Simulation summary

## GeSi2 [Cm], C substituting for Ge (site 4 of 4), 1 in 12
PET-OMat-S (machine-learned potential) results
ΔE_sub: 1.34 eV

## Sb2 Sn1 Te4, substitutional In on the Sn site in a sheet, 1 in 4
PET-OMat-S (machine-learned potential) results
ΔE_sub: 0.00 eV

## Al10 Cr1 W1 [P312], substitutional Zn on the Al site (site 2 of 5), 1 in 30
PBE results
ΔE_sub: 0.58 eV

## ordered Zr0.5Ti0.5WSi2 [Pmm2], substitutional Bi on the Si site (next to 6 Si, 1 Ti, 3 W and 2 Zr), 1 in 16
PBE results
remark: doubtful: it includes the strain energy of another functional's geometry
ΔE_sub: 2.18 eV

## ordered Mg0.5Cd0.5S [R-3m], substitutional In on the Cd site, 1 in 7
PBEsol results
ΔE_sub: 0.44 eV

## ordered Ge0.25Si0.75 [Pmc2_1], substitutional Sb on the Ge site, 1 in 8
r2SCAN results
ΔE_sub: 1.16 eV

## Hg6Si2O7 [C2/m], Ge substituting for Si, 1 in 4
PBEsol results
ΔE_sub: 3.45 eV

## Ga1 Li2 Rh1 [F-43m], substitutional Ir on the Rh site, 1 in 8
PBE results
remark: doubtful: it includes the strain energy of another functional's geometry
ΔE_sub: 0.18 eV

## ordered In0.5Ga0.5Se [P-6m2], substitutional Pb on the In site, 1 in 8
PBE+D3(BJ) results
ΔE_sub: 1.30 eV

## HfZr3O8 [Pmm2], Nb substituting for Zr (site 2 of 2), 1 in 12
r2SCAN results
remark: doubtful: it includes the strain energy of another functional's geometry
ΔE_sub: 3.32 eV

## famatinite-type Cu3AsSe4, substitutional Si on the As site, 1 in 4
PET-MAD-S 1.6 (machine-learned potential) results
ΔE_sub: -1.42 eV

## O5 Ta2 [Cmmm], substitutional P on the O site (site 1 of 3), 1 in 20
PBEsol results
ΔE_sub: 7.26 eV

## Mo7 Ti1 [Cmmm], substitutional Nb on the Ti site, 1 in 4
r2SCAN results
ΔE_sub: 0.26 eV

## O5 Se2 Zn1 [Pbcn], substitutional Cl on the O site (site 1 of 3), 1 in 20
revPBE+D3(BJ) results
remark: doubtful: it includes the strain energy of another functional's geometry
ΔE_sub: 1.72 eV

## TaRe [Cmmm], Nb substituting for Ta, 1 in 16
PBEsol results
remark: doubtful: it includes the strain energy of another functional's geometry
ΔE_sub: 0.12 eV

## ferroelectric LiTaO3 [R3c], W substituting for Ta, 1 in 8
PBEsol results
ΔE_sub: 3.37 eV

## As2 Cu1 Ni1 Sr1 [I-4m2], substitutional Ge on the As site, 1 in 10
PET-MAD-S 1.6 (machine-learned potential) results
ΔE_sub: 0.45 eV

## Ni1 Pt1 Si2 Ti2 [Pmn2_1], substitutional Ag on the Pt site, 1 in 4
r2SCAN+SOC results
remark: doubtful: it includes the strain energy of another functional's geometry
ΔE_sub: 2.74 eV

## Li1 Na2 O4 Sb1 [P-6m2], substitutional Mg on the Li site, under -1% of biaxial strain in the (0001) plane (on the ordered crystal's own axes), 1 in 4
LDA results
remark: doubtful: it includes the strain energy of another functional's geometry
ΔE_sub: -2.26 eV

## In1 Ir3 [Pm-3m], substitutional Zn on the In site, 1 in 8
LAK results
remark: doubtful: it includes the strain energy of another functional's geometry
ΔE_sub: -0.11 eV

## ordered Ta0.5Nb0.5WS4, substitutional Cl on the S site (next to 1 Nb, 1 Ta and 1 W) in a sheet, 1 in 24
PET-OMAD-S (machine-learned potential) results
ΔE_sub: -0.47 eV

## FeSi-type RuSi [P213], Cu substituting for Ru, 1 in 32
r2SCAN results
ΔE_sub: 1.26 eV

## Sn2GeSe6 [P-3m1], Nb substituting for Sn, 1 in 8
PET-OMat-S (machine-learned potential) results
remark: doubtful: it includes the strain energy of another functional's geometry
ΔE_sub: -1.05 eV

## ordered Hf0.5Ti0.5WO4 [Cmmm], substitutional F on the O site (next to 1 Hf and 2 W), 1 in 16
RPBE results
remark: doubtful: it includes the strain energy of another functional's geometry
ΔE_sub: -0.33 eV

## ordered Si0.5Ge0.5 [Pmma], substitutional Ga on the Ge site (next to 2 Ge and 2 Si), 1 in 16
r2SCAN results
remark: doubtful: it includes the strain energy of another functional's geometry
ΔE_sub: 0.43 eV

## TlNaF2 [R-3m], Pb substituting for Na, 1 in 7
PBEsol results
remark: doubtful
ΔE_sub: 2.16 eV

## WMoSe2Te2 [P3m1], Nb substituting for W, 1 in 4
PET-OMAD-S (machine-learned potential) results
remark: doubtful: it includes the strain energy of another functional's geometry
ΔE_sub: -1.30 eV

## ordered Cd0.5Zn0.5O [P3m1], substitutional Cu on the Zn site (site 2 of 2), 1 in 8
PBE results
ΔE_sub: 2.42 eV

## SiC [Imm2], Ga substituting for Si (site 2 of 3), 1 in 15
SevenNet-0 (machine-learned potential) results
ΔE_sub: 0.24 eV

## B1 Ga3 P3 Sb1 [Pmm2], substitutional N on the P site (site 3 of 3), 1 in 12
r2SCAN results
ΔE_sub: 1.16 eV

## Si1 Te1 Zr1 [P4/nmm], substitutional P on the Te site, 1 in 16
LDA results
remark: doubtful: it includes the strain energy of another functional's geometry
ΔE_sub: 0.24 eV

## In2AlGaO6 [R3], Pb substituting for Al, 1 in 4
PBE+D3(BJ) results
remark: doubtful: it includes the strain energy of another functional's geometry
ΔE_sub: 6.70 eV